First-principles data

With SOGGA, we obtain for Ag2InSnTe4 (space group I-42m, #121) a density of states within about 0.4 eV of the Fermi energy of 0.275 states/eV per atom.
Calculations on a neutral C vacancy in C (space group Fd-3m) (54-atom cell, from the pure elements) with DFT (LDA) (remark: doubtful: it includes the strain energy of another functional's geometry) yield a formation energy E_f of 6.54 eV. Experiment gives C (graphite, P63/mmc) a vacancy formation energy of 7 eV.
With vdW-DF-cx, we obtain for MgZrIrAl(110) (space group F-43m, #216) (4.5-Å-thick slab) an ionization potential (IP) of 3.23 eV.
Calculations on a two-dimensional crystal of WMoS3Se (space group Pmn21, #31) (3 monolayers) with rVV10 (remark: doubtful) yield an ionization potential (IP) of 5.78 eV.
With rVV10, we obtain for ZrMo2Se4Te2 (space group Cm) a heat of formation of -0.58 eV atom⁻¹.
With DFT-PBEsol, we obtain for an Ag dopant on an Au site (Ag_Au) (14-fold site) in Ca3ScAu4 (space group P4/mmm, #123) (1-in-16 replacement) a density of states within about 0.4 eV of the Fermi energy of 0.597 states/eV per atom.
Calculations on a neutral Se self-interstitial (Se_i) in ordered CdSe0.75Te0.25 (space group Amm2, #38) (32-atom supercell, elemental reference states) with PBEsol+D3 (remark: doubtful: it includes the strain energy of another functional's geometry) yield a formation energy E_f of 0.85 eV.
Calculations on a neutral In-site vacancy (V_In) in CaMgIn (space group I4/mmm, #139) (30-atom supercell, elemental reference states) with DFT (LDA) (remark: doubtful: it includes the strain energy of another functional's geometry) yield a formation energy E_f of 1.19 eV.
Calculations on Mg5Zn4(100) (space group I4/mmm, #139) (17.5-Å-thick slab) with hybrid DFT (HSE06) yield a calculated E_gap of 0.00 eV.
With hybrid DFT (HSE06), we obtain for a Ta dopant on an Y site (Ta_Y) in Y2Pt3Cu (space group P63/mmc, #194) (1-in-12 replacement) a substitution energy E_sub of 2.90 eV.
With EV93, we obtain for Hf2TaMoSi2(100) (space group Pmn21, #31) (3.5-Å-thick slab) a calculated E_gap of 0.00 eV.
With r2SCAN-L, we obtain for Ag4Al (space group I4/m, #87) a density of states within about 0.2 eV of the Fermi energy of 0.284 states/eV per atom.